First-principles data

- amorphous InGaZnO4, Zn atom (bonded to 4 O; to 5 O without the defect; 2.57 Å from the defect) at an O vacancy (charge +2; the missing O was bonded to 2 In and 2 Zn; nearest metals Zn at 2.1 Å, In at 2.3 Å, In at 2.4 Å, Zn at 2.6 Å and Ga at 3.2 Å): r²SCAN (remark: not checked against measurements; a learned potential made the glass; without the cell's charged background, about 0.2 eV higher per unit of positive charge; with the core hole its sign may differ) initial-state Zn 1s binding-energy shift (relative to its element's mean in the defect-free film) -0.19 eV, initial-state Zn 1s binding-energy shift (relative to the same atom without the defect) 0.41 eV